EtOH adsorbed on a free monolayer of MoS2, coverage 0.72 per nm², intact by rev-vdW-DF2//r²SCAN+rVV10 (remark: not checked against measurements) => Ead (negative values indicate attraction to the surface) -0.28 eV
Ir(211) with adsorbed CH3CHCH2 by optB88-vdW//rev-vdW-DF2 (remark: the same calculation in rev-vdW-DF2 missed its lab check) => adsorption energy, with more negative values meaning stronger binding -1.96 eV, reaction energy of formation from gaseous CH4 and gaseous H2 0.84 eV
HI on hydroxylated monoclinic HfO2(-111) with 2.3 terminal and 2.3 bridging OH per nm², coverage 0.76 per nm², intact by rev-vdW-DF2//r²SCAN+rVV10 (remark: not checked against measurements; at best metastable, as a reacted form is lower in r2SCAN+rVV10) => Ead (negative values indicate attraction to the surface) -0.46 eV
octafluorocyclobutane adsorbed on bare monoclinic ZrO2(-111), coverage 0.75 per nm², intact by ωB97M-V//r²SCAN+rVV10 (remark: not checked against measurements) => Ead (negative values indicate attraction to the surface) -0.66 eV
hexafluorobutadiene adsorbed on bare Co(0001), coverage 1.19 per nm², intact by vdW-DF2 (remark: the same calculation in r2SCAN+rVV10 missed its lab check) => Ead (negative values indicate attraction to the surface) -0.39 eV
SiH3CH2CHCH2 on the Si-terminated PtSi(011) surface (axes b < a < c) by r²SCAN+rVV10//rev-vdW-DF2 (remark: the same calculation in rev-vdW-DF2 missed its lab check) => adsorption energy, with more negative values meaning stronger binding -2.04 eV, ΔEf (vs. CH4(g), SiH4(g), H2(g)) 1.37 eV
HfCp(NMe2)3 adsorbed on α-cristobalite SiO2(101) with 4.9 single silanols per nm², coverage 0.61 per nm², intact by HSE06-D3//r²SCAN+rVV10 (remark: the same calculation in r2SCAN+rVV10 missed its lab check) => Ead (negative values indicate attraction to the surface) -1.18 eV
CH3C(CH2)CH3 on the Mo/Si-terminated (110) surface of tetragonal MoSi2 by rev-vdW-DF2 (remark: this method missed its lab check) => adsorption energy, with more negative values meaning stronger binding -1.16 eV, reaction energy of formation from gaseous CH4 and gaseous H2 2.13 eV
BCl3 adsorbed on a bare NiAl(110) slab, coverage 1.08 per nm², intact by vdW-DF2 (remark: the same calculation in r2SCAN+rVV10 missed its lab check) => Ead (negative values indicate attraction to the surface) 0.01 eV
SiH3(NiPr2) on clean α-Al2O3(0001), coverage 0.73 per nm², intact by rev-vdW-DF2//r²SCAN+rVV10 (remark: not checked against measurements; at best metastable, as a reacted form is lower in r2SCAN+rVV10) => Ead (negative values indicate attraction to the surface) -1.72 eV
cyclo[CH2CH2CH2CH2CH2CH2CH2CH2] adsorbed on Cu(111) by rev-vdW-DF2 (remark: this method missed its lab check) => adsorption energy, with more negative values meaning stronger binding -0.62 eV, reaction energy of formation from gaseous CH4 and gaseous H2 4.85 eV
Hf(NMe2)4 adsorbed on β-Si3N4(0001) with 6.0 OH and 6.0 NH per nm², coverage 0.67 per nm², intact by RPA@PBEsol//r²SCAN+rVV10 (remark: not checked against measurements; the surface is metastable, as it has a lower form; at best metastable, as a reacted form is lower in r2SCAN+rVV10) => Ead (negative values indicate attraction to the surface) -0.68 eV
SiO adspecies on the Si termination of C54 TiSi2(111) by rev-vdW-DF2 (remark: this method missed its lab check) => adsorption energy, with more negative values meaning stronger binding -2.28 eV, ΔEf (vs. H2O(g), SiH4(g), H2(g)) -0.97 eV
Sn(NMe2)4 adsorbed on hydroxylated anatase TiO2(001), with 4.7 terminal OH per nm², coverage 0.78 per nm², intact by rev-vdW-DF2//r²SCAN+rVV10 (remark: not checked against measurements; the real surface's reconstruction is left out) => Ead (negative values indicate attraction to the surface) -1.19 eV
pyridine adsorbed on bare In0.5Ga0.5As(110), coverage 0.69 per nm², intact by rev-vdW-DF2//r²SCAN+rVV10 (remark: the same calculation in r2SCAN+rVV10 missed its lab check; the alloy is an ordered stand-in) => Ead (negative values indicate attraction to the surface) -1.11 eV
Rh(acac)3 adsorbed on Rh(111) precovered with 3.8 CO per nm², 1.57 nm² cell, acac: acetylacetonate by rev-vdW-DF2 (remark: this method missed its lab check on clean surfaces) => adsorption energy, with more negative values meaning stronger binding -2.97 eV, change in adsorption energy relative to the clean surface (positive = weaker binding) -0.53 eV
HCl adsorbed on fluorinated hexagonal La2O3(0001), with 15.0 F per nm², coverage 0.83 per nm², intact by ωB97M-V//r²SCAN+rVV10 (remark: not checked against measurements; one of several forms of this termination; the surface is metastable, as it has a lower form; at best metastable, as a reacted form is lower in r2SCAN+rVV10) => Ead (negative values indicate attraction to the surface) -0.39 eV
CH3Br/γ-TiAl(110) (Al-terminated) by optB88-vdW//rev-vdW-DF2 (remark: the same calculation in rev-vdW-DF2 missed its lab check) => adsorption energy, with more negative values meaning stronger binding -0.41 eV, ΔEf (vs. CH4(g), HBr(g), H2(g)) 0.32 eV
BCl3 adsorbed on a bare RuAl(110) slab, coverage 1.00 per nm², intact by vdW-DF2 (remark: the same calculation in r2SCAN+rVV10 missed its lab check; at best metastable, as a reacted form is lower in r2SCAN+rVV10) => Ead (negative values indicate attraction to the surface) -0.37 eV
Ru(10-11) with adsorbed HCHO by rev-vdW-DF2 (remark: this method missed its lab check) => adsorption energy, with more negative values meaning stronger binding -1.95 eV, ΔEf (vs. CH4(g), H2O(g), H2(g)) 0.39 eV
MeCHO adsorbed on bare α-MoO3(010), coverage 0.77 per nm², intact by ωB97M-V//r²SCAN+rVV10 (remark: at best metastable, as a reacted form is lower in r2SCAN+rVV10) => Ead (negative values indicate attraction to the surface) -0.47 eV
SiCl3N(C(CH3)(NCH3))(CH3) adsorbed on Si-terminated NiSi2(111) by optB88-vdW//rev-vdW-DF2 (remark: the same calculation in rev-vdW-DF2 missed its lab check; a lower, chelated state may have been missed) => adsorption energy, with more negative values meaning stronger binding -0.74 eV, formation energy with gas-phase CH4, NH3, SiH4, HCl and H2 molecules as reference 0.56 eV
CoCp2 adsorbed on bare Pt(111), coverage 0.94 per nm², intact by r²SCAN+rVV10 (remark: this method missed its lab check; the program warned about an electronic state; at best metastable, as a reacted form is lower in r2SCAN+rVV10) => Ead (negative values indicate attraction to the surface) -2.13 eV
CH3F/Si(100)-(2×1)-H (one H bonded to each dimer atom), coverage 0.85 per nm², intact by RPBE-D3//r²SCAN+rVV10 (remark: not checked against measurements) => Ead (negative values indicate attraction to the surface) -0.15 eV